Computed values

tetragonal AgH₂N in I4̄; DFT-PBEsol; lowest Γ-point phonon frequency excluding acoustic modes (imaginary reported as negative): -99.07 cm-1